Calculated properties

At the r2SCAN level, triclinic Na$_{3}$Li(C$_{2}$O$_{4}$)$_{2}$(001) surface (space group No. 1) shows a surface energy of 0.34 J/m².